First-principles data

* AsBaTl(11-20) slab [P3m1], film 6.9 angstroms in thickness: MGGAC electron affinity 2.48 eV
* scandium sesquisulfide(001) slab [Fddd], film 21.8 angstroms in thickness: r²SCAN electron affinity 4.22 eV